First-principles data

## tetragonal Nb₂PdAu (P4/mmm, No. 123)
DFT (r2SCAN) results
Nb-site field-gradient asymmetry parameter: 0.57

## orthorhombic NiPdPt (Cmcm, No. 63)
DFT (r2SCAN) results
Ni-site field-gradient asymmetry parameter: 0.16

## CrON (C2/m)
DFT (r2SCAN) results
N-site field-gradient asymmetry parameter: 0.11

## orthorhombic Nb₁₄WAu (Cmmm, No. 65)
DFT (r2SCAN) results
W-site field-gradient asymmetry parameter: 0.09
electric field gradient V_zz at Au: -8.37 ×10²¹ V/m²
Au-site field-gradient asymmetry parameter: 0.39
absolute value of the nuclear quadrupole coupling constant of gold: 111 MHz
highest Au NQR frequency: 56.7 MHz